DFT results

crystal  system  method  remark  result
a-Ta<sub>2</sub>O<sub>5</sub> (4.7 OH/nm²)  reaction Hf(MeCp)2Me2 → Hf(MeCp)2Me* + Me* (Hf(MeCp)2Me2 = dimethylbis(methylcyclopentadienyl)hafnium), 1.27 nm² supercell  r²SCAN+rVV10  one patch of a glass that a learned potential made; the slab has a lower form  product-state length of the newly formed Hf–O bond 2.09 angstrom; product-state length of the newly formed C–Ta bond 2.17 angstrom
gaseous CoCp(CO)(NH3)  name: ammine(carbonyl)(cyclopentadienyl)cobalt  binary-encounter-Bethe (BEB) theory on Hartree-Fock orbitals with an ωB97M-V threshold  not checked against measurements; Hartree-Fock's electronic state may differ from DFT's; a ground state's spin is unsure  total electron-impact ionization cross section at 50 eV 17.8 Å²; total electron-impact ionization cross section at 70 eV 19.2 Å²; total electron-impact ionization cross section at 100 eV 19.1 Å²; total electron-impact ionization cross section at 200 eV 15.9 Å²; total electron-impact ionization cross section at 500 eV 9.76 Å²; total electron-impact ionization cross section at 1000 eV 6.05 Å²
reaction Al(C2H5)(Cp)* → Al(Cp)* + C2H5* on Al/Co-terminated CoAl(110)  -  optB88-vdW//rev-vdW-DF2  the same calculation in rev-vdW-DF2 missed its lab check  activation energy from the adsorbed reactant 1.11 eV
Ga dangling-bond centre with two As and one O neighbours near the interface of Al<sub>2</sub>O<sub>3</sub> and cation-terminated In<sub>0.5</sub>Ga<sub>0.5</sub>As(001)  0.5 Å into the In0.5Ga0.5As from interface 1, the upper cation-terminated (001) face of In0.5Ga0.5As against Al2O3, total charge 0, reaction: Ga-H → bare Ga + H in a nearby bond  r²SCAN + transition-state theory with a kT/h prefactor  one path at one site in one model; the bonds that change differ from those named; the products have a lower arrangement; not checked against measurements  log10 k<sub>r</sub> (s⁻¹, ZPE-corrected, T = 125 °C) 9.1; log10 k<sub>r</sub> (s⁻¹, ZPE-corrected, T = 400 °C) 10.9